Simulation summary

crystal	symmetry	case	method	remark	M_tot per cell [μ_B]	maximum atom-resolved spin moment [μ_B]
Pt4VS3Se7	No. 8	Bi-for-Pt substitution (Bi(Pt)) (site 4 of 4), 12.5% Bi substitution	HSE06+D3(BJ)	doubtful: the cells may differ in a second way, such as a distortion that only some of them made, so their differences needn't come from the stated change	2.955	1.791